1. Ba8Sr6Ni in R-3: r2SCAN 11 component of the elastic stiffness tensor in Voigt notation 23.1 GPa, 12 component of the elastic stiffness tensor in Voigt notation 5.9 GPa, 13 component of the elastic stiffness tensor in Voigt notation 3.5 GPa, 33 component of the elastic stiffness tensor in Voigt notation 22.0 GPa, 44 component of the elastic stiffness tensor in Voigt notation 3.9 GPa, 14 component of the elastic stiffness tensor in Voigt notation -2.2 GPa
2. Cu3Au-type MnZn3: r2SCAN 11 component of the elastic stiffness tensor in Voigt notation 152 GPa, 12 component of the elastic stiffness tensor in Voigt notation 67.6 GPa, 44 component of the elastic stiffness tensor in Voigt notation 75.4 GPa
3. K4Ti4OI12 in Cm: r2SCAN+U+rVV10 44 component of the elastic stiffness tensor in Voigt notation 1.5 GPa, 55 component of the elastic stiffness tensor in Voigt notation 9.8 GPa, 66 component of the elastic stiffness tensor in Voigt notation 3.0 GPa, 15 component of the elastic stiffness tensor in Voigt notation 0.8 GPa, 25 component of the elastic stiffness tensor in Voigt notation 0.0 GPa, 35 component of the elastic stiffness tensor in Voigt notation -1.1 GPa
4. BaMgAg2In in I-4m2: r2SCAN 11 component of the elastic stiffness tensor in Voigt notation 53.2 GPa, 12 component of the elastic stiffness tensor in Voigt notation 39.1 GPa, 13 component of the elastic stiffness tensor in Voigt notation 38.5 GPa, 33 component of the elastic stiffness tensor in Voigt notation 62.6 GPa, 44 component of the elastic stiffness tensor in Voigt notation 20.5 GPa, 66 component of the elastic stiffness tensor in Voigt notation 10.8 GPa
5. Ca3AuSn3Ge2 in P-62m: r2SCAN 11 component of the elastic stiffness tensor in Voigt notation 72.1 GPa, 12 component of the elastic stiffness tensor in Voigt notation 67.4 GPa, 13 component of the elastic stiffness tensor in Voigt notation 29.5 GPa, 33 component of the elastic stiffness tensor in Voigt notation 111 GPa, 44 component of the elastic stiffness tensor in Voigt notation 16.8 GPa
6. Bi2AsSe in R-3m: r2SCAN+rVV10 11 component of the elastic stiffness tensor in Voigt notation 88.3 GPa, 12 component of the elastic stiffness tensor in Voigt notation 45.4 GPa, 13 component of the elastic stiffness tensor in Voigt notation 60.4 GPa, 33 component of the elastic stiffness tensor in Voigt notation 111 GPa, 44 component of the elastic stiffness tensor in Voigt notation 33.6 GPa, 14 component of the elastic stiffness tensor in Voigt notation 26.3 GPa
7. Sc7V9O24 in P1: r2SCAN+U 11 component of the elastic stiffness tensor in Voigt notation 318 GPa, 12 component of the elastic stiffness tensor in Voigt notation 137 GPa, 13 component of the elastic stiffness tensor in Voigt notation 135 GPa, 22 component of the elastic stiffness tensor in Voigt notation 318 GPa, 23 component of the elastic stiffness tensor in Voigt notation 139 GPa, 33 component of the elastic stiffness tensor in Voigt notation 306 GPa
8. TiF4 in P-1: r2SCAN+rVV10 44 component of the elastic stiffness tensor in Voigt notation 9.3 GPa, 55 component of the elastic stiffness tensor in Voigt notation 21.0 GPa, 66 component of the elastic stiffness tensor in Voigt notation 6.5 GPa, 14 component of the elastic stiffness tensor in Voigt notation -4.9 GPa, 15 component of the elastic stiffness tensor in Voigt notation -0.7 GPa, 16 component of the elastic stiffness tensor in Voigt notation 0.1 GPa